Calculated properties

- monoclinic HfO2, sulfur on the oxygen site neighboring a vacant oxygen site, charge -1, spin 1/2, on the O site with 3 Hf at a mean 2.08 Å and the O site with 3 Hf at a mean 2.08 Å, about C1 symmetry, nucleus: Hf with 7 O at 2.07 to 2.26 Å, 3.09 Å from the atom with the most spin: PBEsol on HSE06 geometries (remark: hardly checked against measurements for such a metal; this charge is never the stable one; the orbital term is left out, and may be large; the isotropic part lacks core polarization) isotropic ¹⁷⁷Hf hyperfine coupling a -9.95 MHz, axial ¹⁷⁷Hf hyperfine coupling b (A∥ = a + 2b) 5.98 MHz